Simulation summary

[r2SCAN+rVV10] Hf0.5Zr0.5O2 in the tetragonal P42/nmc structure with Sc replacing 6.25% of the cations, charge-balanced by vacancies on 1.56% of the O sites, in-plane cell vectors of the polar phase's (001) plane scaled by -2% biaxial strain, own orientation of lowest energy, one special quasi-random Hf15Zr15Sc2O63 cell (remark: this method missed its lab check): mean static dielectric constant at fixed strain = 40.1, static ε_zz at fixed strain, z along the film normal and the fourfold axis normal to z = 54.5, lowest principal static dielectric constant at constant strain = 18.8, middle principal static relative permittivity at fixed strain = 45.3, largest principal static relative permittivity ε^S = 56.1
[r2SCAN+rVV10//rev-vdW-DF2] I2* on Si-terminated t-MoSi2(112) (remark: the same calculation in rev-vdW-DF2 missed its lab check): binding energy to the surface (negative if bound) = -1.38 eV, formation energy relative to HI(g) and H2(g) = -1.29 eV
[rev-vdW-DF2] reaction Ir(hfac)(CO)2* → Ir(hfac)(CO)* + CO* on Ir(111), hfac: hexafluoroacetylacetonate: iridium-carbon distance in the activated complex (bond being broken) = 2.92 angstrom, modulus of the imaginary harmonic frequency of the transition structure on a rigid slab = 138 1/cm, Bader charge on the adsorbate in the transition state (net) = -0.65 e, zero-point energy correction to the forward activation energy = 0.01 eV
[r2SCAN+rVV10] slab model of the tetragonal Hf0.5Zr0.5O2 (112) surface (P42/nmc, free-standing, 8 cation layers), indexing cell: 3.6 × 3.6 × 5.2 Å, cation order: alternating Hf/Zr planes, biaxial strain: -3%, adsorbates: none (remark: not checked against measurements; the film left that phase as it relaxed, and what it became depends on the search): average bond length in cation layer 1 from the surface (averaged over both surfaces) = 2.096 angstrom, average bond length in cation layer 2 from the surface (averaged over both surfaces) = 2.107 angstrom, average bond length in cation layer 3 from the surface (averaged over both surfaces) = 2.132 angstrom, average bond length in cation layer 4 from the surface (averaged over both surfaces) = 2.118 angstrom
[GGA-PBEsol] perovskite SrHfO3 with 2 Y substituting for Sr and 1 Sr vacancy per 8 formula units, Pm-symmetry configuration, lowest in energy of those found, stress σ = 0, pseudocubic directions with c ≥ b ≥ a (remark: not checked against measurements; includes local shifts around the defects): average Hf polar off-centering along a = 0.034 angstrom, avg. Hf polar shift ∥ b = 0.000 angstrom, average polar shift of Hf in the c direction = 0.036 angstrom, ionic polarisation (point-charge model, formal valences) = 12.4 μC cm⁻²
[RPBE ΔSCF on r2SCAN+rVV10 geometries] bare CoSi2(111) slab whose topmost trilayer is Si–Co–Si, Si atom (bonded to 2 F, and to Co and Si of the surface) of intact adsorbed SiF2, 0.91 nm⁻² coverage (remark: not checked against measurements): work-function-corrected Si 2p3/2 binding energy shift vs. Si with 2 bonded F neighbours in SiF2 vapour (Φ of the adsorbate-free surface added) = -3.89 eV
[ωB97M-V//ωB97X-D3(BJ)] the gas-phase ion-pair formation e⁻ + Ta(SiH3)Cl4 → TaCl4⁺ + SiH3⁻ + e⁻ (remark: not checked against measurements): thermochemical threshold at 0 K = 7.66 eV
[optB88-vdW//rev-vdW-DF2] an adlayer of Cp on Rh(211), 1.07 nm² cell (remark: not checked against measurements): ΔE_f per adsorbate at 0.9 nm^-2 vs. CH4(g) and H2(g), mean = 3.55 eV, ΔE_f per adsorbate at 1.9 nm^-2 vs. CH4(g) and H2(g), mean = 3.59 eV, ΔE_f per adsorbate at 2.8 nm^-2 vs. CH4(g) and H2(g), mean = 3.83 eV, ΔE_f per adsorbate at 3.7 nm^-2 vs. CH4(g) and H2(g), mean = 4.30 eV
[rev-vdW-DF2//r2SCAN+rVV10] methylated amorphous SiO2 (a model of SiOCH), with 2.8 Si-CH3 and 1.4 OH per nm², RuO4 adsorbed on a full inhibitor layer of butyl(dimethylamino)dimethylsilane (bound by SiMe2(nBu)(NMe2) + H* → SiC6H15* + C2H7N; 0.7 per nm²), 1.45 nm² cell (remark: not checked against measurements; one patch of a glass that a learned potential made; the slab may have a lower form): non-dissociative adsorption energy (negative if bound) = -0.35 eV
[HSE06 hybrid DFT] a-Ga2O3 containing one excess H2O as molecular water or two hydroxyls, at a site beside a void where it rests at charge 0 as two hydroxyls, with O bonded to Ga at 1.93 Å, Ga at 2.07 Å, Ga at 2.23 Å, and O bonded to Ga at 1.98 Å, Ga at 2.05 Å, Fermi level at the conduction band minimum, against water vapour (remark: a learned potential made the glass; not checked against measurements, and a related check on crystals missed; without dispersion; one site in one model): formation energy in charge state 0 = -0.70 eV
[PBE0-D3(BJ) on r2SCAN+rVV10 geometries] amorphous SiBCN with 8% H (modelled as Si28B24N54C8H10), reaction B-C + NH3 → B-NH2 + H-C of one molecule with one B-C bond, at one 1.55 Å bond picked as typical, with the attacked B bonded to 2 N and 1 C, and the leaving C to 2 B and 2 Si at angles of 99°, 111° and 118° to the bond (remark: the same calculation in r2SCAN+rVV10 missed its lab check on reaction energies; the glass is a bond-switching model; this glass's gap and easiest reactions may be those of defects): Δ_rE relative to the infinitely separated molecule and glass, negative if exoergic = 0.02 eV
[r2SCAN meta-GGA] vanadium disilicide (VSi2) in P6_222, #180, freestanding (10-10) thin film (t = 0.35 nm), 5 atomic layers, symmetric Si termination, as-cut d_12 = 0.64 Å to the subsurface Si layer, T = 300 K, I ∥ [1-210] (remark: not checked against measurements; magnetic here, unlike the bulk, perhaps spuriously; functionals differ widely on its moments): ballistic conductance per unit width = 2.76 G₀/nm, ballistic conductance per unit cross-sectional area = 0.612 ×10¹⁵ S/m², ballistic G/A as a fraction of the bulk value = 1.50, conductivity normalised by its bulk value at the same constant τ = 3.64, relative contribution of the majority spin channel to the total ballistic conductance = 50 %
[LDA on r2SCAN+rVV10 geometries] Pmn21-HfO2 (polar orthorhombic) as a freestanding (110) slab 5 cation layers thick, indexed with a = 3.4 Å, b = 5.1 Å, c = 3.8 Å, coverage of 1 HF per 47 Å² on each surface (remark: not checked against measurements; sensitive to the arrangement of H): magnitude of the vacuum-level step across the film = 0.00 eV
[HSE06 hybrid DFT] scandium-doped wurtzite GaN (58.3% of cation sites), relaxed lattice parameters and positions (zero stress), one Sc28Ga20N48 SQS, no configurational averaging (remark: not checked against measurements): basal-plane static dielectric constant at fixed strain = 10.92, ε_33^S (static) = 17.94
[r2SCAN ΔSCF] zinc-blende Si0.5Ge0.5, Ga_Si, an ordered alloy, charge -1, atom: Si with 4 Ge at 2.39 to 2.41 Å, 3.9 Å from the defect (remark: such values missed their lab check; one k-point can split like atoms by about 0.3 eV; the frozen core may make Si's shifts 10 to 20% too large): ΔE_B(Si 2p) relative to the perfect crystal = -0.30 eV, Si 2p BE shift due to initial-state effects, relative to the perfect lattice = -0.30 eV, final-state contribution to the Si 2p core-level shift relative to the perfect crystal = 0.00 eV
[PBE0-D3(BJ)//ωB97X-D3(BJ)] gas-phase dipolar dissociation e⁻ + NiH → Ni⁺ + H⁻ + e⁻ (remark: not checked against measurements; the double hybrid and the other functionals disagree): thermochemical threshold at 0 K = 9.92 eV
[transition-state theory on rev-vdW-DF2//r2SCAN+rVV10] bare Cu(111) surface, Hf(NO3)4 adsorbed, cell footprint 0.88 nm², gas pressure set to 10 Pa (remark: this method missed its lab check on desorption; the adsorbed molecule has a nearly broken bond): common logarithm of the fraction of sites occupied by the intact molecule at equilibrium at 250 °C, disregarding reactions = -7.7
[LAK + Boltzmann transport with a constant relaxation time] Lu3Cu3Ga8 in Immm, #71, r2SCAN-relaxed structure, a < b < c (remark: the same calculation in r2SCAN missed its lab check on Hall coefficients for a constant mean free path; the mean Hall coefficient's sign depends on the scattering that is assumed): ordinary Hall effect (OHE) coefficient in a weak a-axis magnetic field at 295 K (negative for electrons) = 0.437 ×10⁻¹⁰ m³/C, ordinary Hall coefficient R_0 at 295 K in a weak field parallel to b (negative for electron-like carriers) = -0.737 ×10⁻¹⁰ m³/C, ordinary weak-field Hall coefficient at 295 K with the field along the c axis (negative for electron-like carriers) = 9.76 ×10⁻¹⁰ m³/C, 295 K ordinary Hall coeff. (low field, avg. over directions, − for electrons, + for holes) = 3.15 ×10⁻¹⁰ m³/C
[B3LYP-D4/C-PCM] second intermediate in the aqueous cleavage of the Ge-O bond of Ge(OH)3-OSi(OH)3 (a cluster model of SiGe's oxide) by HF with H3O⁺, 3 further explicit waters, etchant at 1 mol/L, its parts already together, associative path; at this point: adduct: d(Ge–O) for the bond to the leaving group = 2.054 angstrom, d(Ge–F) of the new bond = 1.815 angstrom, angle between the newly formed bond and the leaving-group bond = 178 degrees
[r2SCAN meta-GGA] Pt vacancy in a stack of amorphous HfO2 between Pt(111) electrodes, interface 1, electrode-side interfacial plane, coordination 1 O + 9 Pt, 9.9×10^13 cm^-2 (remark: one site in one model; only its sign was checked against measurements): change in the barrier to electrons at the gate electrode (positive when the effective work function goes up) = -0.04 eV
[PBEsol ΔSCF on r2SCAN+rVV10 geometries] (2×2)-O_hcp/Ru(0001) at θ_O = 0.25, Cl atom (bonded to Hf) of intact adsorbed HfCl4, 0.99 nm⁻² coverage (remark: not checked against measurements): chemical shift of the chlorine 2p3/2 binding energy relative to chlorine bonded to hafnium in HfCl4 vapour, corrected by adding the work function of the adsorbate-free surface = -2.13 eV
[B2GP-PLYP-D3(BJ)//ωB97X-D3(BJ)] gaseous CoOF2, name: difluorooxocobalt: quartet-to-sextet electronic energy change = 1.40 eV
[HSE06 hybrid DFT] vacant O site in amorphous In–Ga–Zn oxide (In:Ga:Zn = 1:2:1), 171-atom supercell, sample 1, E_F at the CBM, referenced to ½O2 (remark: a learned potential made the glass; not checked against measurements): combined formation (lowest) and long-range migration energy, E_f + E_b, in the +2 charge state = 3.96 eV
[r2SCAN meta-GGA] indium gallium zinc oxide (InGaZnO4) in P2/m, #10, H_i, ordered-cation model, at the energy minimum of the migration pathway (remark: a rival form or path lies close; not checked against measurements): lowest principal value of the elastic dipole tensor for q = +1, E_F = E_VBM (positive = expansive) = 1.9 eV, elastic dipole P_mid (intermediate eigenvalue, positive for outward expansion of the crystal), charge +1, E_F = VBM = 4.9 eV, largest principal value of the elastic dipole tensor in charge state +1 with the Fermi level at the VBM (positive for lattice expansion) = 10.5 eV
[r2SCAN + Landauer transport] Al at the Σ3 (111)[1-10] symmetric tilt grain boundary in bcc Mo, substitutional at Mo site, 1.45 solute atoms/nm² (remark: this method missed its lab check on pure metals' clean boundaries; may not be converged): change in specific resistance relative to the clean grain boundary = 0.044 fΩ m², specific resistance (resistance × area) = 0.831 fΩ m², mean reflection coefficient for electrons = 50.1 %, Landauer G/A = 0.6034 ×10¹⁵ S/m²
[scalar-relativistic Hartree-Fock] single gas-phase pair of neutral Ag and Lu atoms, lowest-energy spin-unrestricted solution found (remark: unlike r2SCAN's): N_α − N_β at R = 0.8 Å = 4, N_α − N_β at R = 1.8 Å = 2, N_α − N_β at R = 2 Å = 2
[LAK on r2SCAN geometries] crystalline InGaZnO4 (R3m) at a substitutional Ce doping level of 3.1×10²¹/cm³ (In-site fraction 25%), crystal with separate Ga and Zn layers, neutral dopants in a periodic supercell, undoped r2SCAN lattice parameters, without SOC (remark: not checked against measurements; dopant states pin the Fermi level, so the carrier count is an estimate): percentage contribution of cerium to the conduction band minimum (CBM) = 0.7 %, CBM exchange splitting ΔE_ex (minority − majority) = 0.006 eV
[HSE06 hybrid DFT] α-aluminum(III) oxide, O_i, charge +1, spin 1/2, about C1 symmetry, nucleus: O with 4 Al at 1.85 to 2.06 Å, 2.2 Å from the atom with the most spin: ¹⁷O principal hyperfine coupling constant (smallest in magnitude) = -4.67 MHz, ¹⁷O principal hyperfine coupling constant (middle by magnitude) = -4.99 MHz, ¹⁷O A-tensor eigenvalue of largest magnitude = -77.3 MHz, core spin-polarisation contribution to A_iso(¹⁷O) = 19.9 MHz
[HSE06 ΔSCF] Si(001)–SiO2 interface model 3, O atom (bonded to 2 Si at 1.60 Å with an angle of 156°; 2.9 Å from the defect's centre; 4.6 Å into the amorphous SiO2 from the interface) at an O dangling bond (backed by one Si) with F in place of the O (charge 0; 5.4 Å into the amorphous SiO2 from the interface) in a stack (remark: atoms' shifts narrowly missed their lab check; one small model of the interface): O 1s binding energy shift relative to the average inside the defect-free amorphous SiO2 = -0.12 eV
[HSE06 on r2SCAN+rVV10 geometries] unsupported (100) nanosheet comprising 6 cationic layers of m-ZrO2 (P21/c), 1 × (O → NH) per face per cell, cell area 28 Å² (remark: not checked against measurements; sensitive to the arrangement of H; the k-mesh can miss a band edge): ionisation potential averaged over the two faces = 6.80 eV, E_ea averaged over the two sides = 1.71 eV, calculated energy band gap (counting any surface states) = 5.09 eV
[LAK + Boltzmann transport with a constant mean free path] YPdTl in P-62m, #189, crystal structure from r2SCAN (remark: the same calculation in r2SCAN missed its lab check; so anisotropic that a polycrystal's value can lie far from the mean): effective carrier density derived from the magnitude of the averaged Hall coefficient at 295 K = 1.78 ×10²² cm⁻³, μ_H(295 K) per nm of mean free path = 1.79 cm2/V·s
[HSE06 on r2SCAN geometries] crystalline InGaZnO4 (R3m) at a substitutional Sn doping level of 3.1×10²¹/cm³ (In-site fraction 25%), crystal with separate Ga and Zn layers, neutral dopants in a periodic supercell, undoped r2SCAN lattice parameters, without SOC (remark: this method missed its lab check): electron optical effective mass = 0.608 mₑ, bare free-carrier plasmon energy = 2.64 eV